compound  system  functional  remark  apparent barrier (transition state vs. separated reactants) [eV]  activation barrier from the adsorbed state [eV]  increase in TS energy caused by the inhibitor, relative to the uninhibited surface, each at its best site [eV]  E(adsorbed products) − E(separated reactants) [eV]  reaction energy from the separated reactants to the separated products [eV]
SiOCH model surface of methylated a-SiO₂ (2.8 Si-CH₃/nm², 1.4 OH/nm²)  reaction O-H* + Ru(EtCp)2 → O-Ru(EtCp)* + EtCpH (Ru(EtCp)2 = bis(ethylcyclopentadienyl)ruthenium) at a full inhibitor layer of butanoic acid (bound by nPrCOOH + OH* → C4H7O2* + H2O; 0.7 per nm²), lateral cell area: 1.45 nm²  optB88-vdW//r2SCAN+rVV10  not checked against measurements; one patch of a glass that a learned potential made; the slab may have a lower form  1.35  2.27  0.54  0.59  2.16